Computed values

Zr2Te3 in P2_1/m, no. 11 by r2SCAN+rVV10 → ρλ figure of merit along the worst transport axis 246 ×10⁻¹⁶ Ω m²
Ca2Pd6BiSb in C2/m by r2SCAN meta-GGA → ρλ figure of merit along the worst transport axis 44.8 ×10⁻¹⁶ Ω m²
HfPdZn4 in P6/mmm, no. 191 by r2SCAN meta-GGA → ρλ figure of merit along the worst transport axis 18.4 ×10⁻¹⁶ Ω m²
CuAgZn2 in I-4m2, no. 119 by r2SCAN meta-GGA → ρλ figure of merit along the worst transport axis 12.7 ×10⁻¹⁶ Ω m²
Au2MnGe in Pmma, no. 51 by r2SCAN meta-GGA → ρλ figure of merit along the worst transport axis 24.4 ×10⁻¹⁶ Ω m²
Zr4InGe7 in I-4m2 by r2SCAN meta-GGA → ρλ figure of merit along the worst transport axis 75.4 ×10⁻¹⁶ Ω m²
Mg2HfZr in P4mm, no. 99 by r2SCAN meta-GGA → ρλ figure of merit along the worst transport axis 34.6 ×10⁻¹⁶ Ω m²
BaPdCuIn in R3m by r2SCAN meta-GGA → ρλ figure of merit along the worst transport axis 39.6 ×10⁻¹⁶ Ω m²
ScRuSn2 in I4/mmm by r2SCAN meta-GGA → ρλ figure of merit along the worst transport axis 16.5 ×10⁻¹⁶ Ω m²
Y5In3S in P6_3/mcm, no. 193 by r2SCAN meta-GGA → ρλ figure of merit along the worst transport axis 51.1 ×10⁻¹⁶ Ω m², current spin polarization -16 %
Ti4VGa3 in I4/mcm, no. 140 by r2SCAN meta-GGA → ρλ figure of merit along the worst transport axis 53.7 ×10⁻¹⁶ Ω m², current spin polarization 18 %
La2TaPt4Ge3 in P-4m2, no. 115 by r2SCAN meta-GGA → ρλ figure of merit along the worst transport axis 26.4 ×10⁻¹⁶ Ω m²
HfTi4Se8 in R-3m, no. 166 by r2SCAN meta-GGA → ρλ figure of merit along the worst transport axis 65.3 ×10⁻¹⁶ Ω m², current spin polarization -33 %
Na2Li5Sn4 in R-3m, no. 166 by r2SCAN meta-GGA → ρλ figure of merit along the worst transport axis 489 ×10⁻¹⁶ Ω m²
Sc2Mg2Fe in I4/mmm by r2SCAN meta-GGA → ρλ figure of merit along the worst transport axis 97.8 ×10⁻¹⁶ Ω m²
La4RhAu3 in Pmm2, no. 25 by r2SCAN meta-GGA → ρλ figure of merit along the worst transport axis 28.9 ×10⁻¹⁶ Ω m²